crystal; case; functional; remark; calculated mean energy of the Sb s level in the gap (above the valence band edge) [eV]; calculated bottom of the Sb s level in the gap (above the valence band edge) [eV]; calculated top of the Sb s level in the gap (above the valence band edge) [eV]; filling of the Sb s level in the gap [%]; share on Sb of the Sb s level in the gap [%]
R3m-phase InGaZnO4 doped on the In site at Sb/(Sb + In) = 25 at.% (3.1×10²¹ Sb atoms/cm³); crystal with Ga and Zn in separate layers, periodic array of neutral dopants, at the undoped r2SCAN lattice, no spin-orbit coupling; LAK on r2SCAN geometries; not checked against measurements; 1.68; 0.810; 1.94; 100; 33